According to RPBE//r2SCAN+rVV10, the reaction Al(OCH3)* + CH3OH(g) → Al(OCH3)2* + H* (on O) at a top Al atom (originally bonded to 3 O) on bare amorphous Al2O3 (1.11 nm² cell) (remark: not checked against measurements; one patch of a glass that a learned potential made) has a reaction energy of the ligand's uptake of -1.24 eV. At the ωB97M-V//r2SCAN+rVV10 level, the reaction La* + F* + CH4(g) → La(CH3)* + HF(g) at a top La atom (originally bonded to 9 F) on LaF3(0001) surface (1.33 nm² cell) (remark: not checked against measurements) shows a reaction energy of the ligand's uptake of 2.99 eV.